Simulation summary

- clean bixbyite In<sub>2</sub>O<sub>3</sub>(111) surface, surface In atom (bonded to 5 O, and to Cl of the adsorbate; 1.1 Å below the adsorbate-free surface's top heavy atom; one of 3 alike) beside reacted ZrCl4 (split into Cl3Zr (on In and O) and Cl (on In)), adsorption density 0.56 nm⁻²: HSE06 ΔSCF on r²SCAN+rVV10 geometries (remark: its lab check passed, but had no case like this; its calibration, in a metal, may not carry over; other products may be lower) core-level In 3d5/2 binding energy (from the vacuum level of the adsorbate-free surface, calibrated to one measured line) 449.85 eV
- bare amorphous Al2O3, In atom (bonded to 2 C, and to O of the surface) of intact adsorbed InMe3, coverage 0.90 per nm²: r²SCAN ΔSCF on r²SCAN+rVV10 geometries (remark: its lab check passed, but had no case like this; one small patch, and a learned potential made the glass; partly dissociated, with a bond stretched by over 18%; its calibration, in a metal, may not carry over; at best metastable, as a reacted form is lower) core-level In 3d5/2 binding energy (from the vacuum level of the adsorbate-free surface, calibrated to one measured line) 450.94 eV
- clean Ge(100)-p(2×2) with buckled dimers, In atom (in C2H6In; bonded to 2 C, and to 2 Ge of the surface) of the adsorbed product of the step InMe3 → InMe2* + Me*, adsorption density 0.78 nm⁻²: HSE06 ΔSCF on r²SCAN+rVV10 geometries (remark: its lab check passed, but had no case like this; its calibration, in a metal, may not carry over; the product may have lower forms) core-level In 3d5/2 binding energy (from the vacuum level of the adsorbate-free surface, calibrated to one measured line) 448.54 eV